DFT results

[r2SCAN+rVV10] Al(NMe2)3 adsorbed on Si(100)-(2×1), with one H on each dimer atom, molecular adsorption, coverage 0.85 nm⁻² (remark: at best metastable, as a reacted form is lower in r2SCAN+rVV10): deformation energy of the surface = 0.01 eV, deformation energy of the adsorbate = 0.05 eV, interaction energy of the deformed adsorbate and surface = -0.67 eV, nonlocal dispersion term of the adsorption energy = -0.48 eV
[r2SCAN+rVV10] acetylacetone (enol) adsorbed on amorphous SiO2 with 2.1 OSiMe3 and 2.1 OH per nm², molecular adsorption, coverage 0.69 nm⁻² (remark: one small patch, and a learned potential made the glass; the surface is metastable, as it has a lower form; at best metastable, as a reacted form is lower in r2SCAN+rVV10): deformation energy of the surface = 0.21 eV, deformation energy of the adsorbate = 0.02 eV, interaction energy of the deformed adsorbate and surface = -0.97 eV, nonlocal dispersion term of the adsorption energy = -0.38 eV
[r2SCAN+rVV10] AlMe3 adsorbed on amorphous Al2O3 with 7.2 OH per nm², coverage 0.90 per nm², intact (remark: one small patch, and a learned potential made the glass; the surface is metastable, as it has a lower form; at best metastable, as a reacted form is lower in r2SCAN+rVV10; a bond of the surface opens): deformation energy of the surface = 0.26 eV, deformation energy of the adsorbate = 0.40 eV, interaction energy of the deformed adsorbate and surface = -2.56 eV, nonlocal dispersion term of the adsorption energy = -0.33 eV
[r2SCAN+rVV10] NH₂ adsorbed on the clean m-HfO₂(001) surface, molecular adsorption, coverage 0.95 nm⁻² (remark: the surface is metastable, as it has a lower form): deformation energy of the surface = 0.67 eV, deformation energy of the adsorbate = 0.03 eV, interaction energy of the deformed adsorbate and surface = -2.50 eV, nonlocal dispersion term of the adsorption energy = -0.17 eV, zero-point energy change on adsorption = 0.18 eV, highest harmonic wavenumber of the adsorbate = 3558 cm-1
[r2SCAN+rVV10] MoF6 adsorbed on TiN(111), with a full layer of NH in the places of the next N, coverage 1.08 per nm², intact (remark: an idealized termination): deformation energy of the surface = 0.13 eV, deformation energy of the adsorbate = 0.57 eV, interaction energy of the deformed adsorbate and surface = -2.80 eV, nonlocal dispersion term of the adsorption energy = -0.25 eV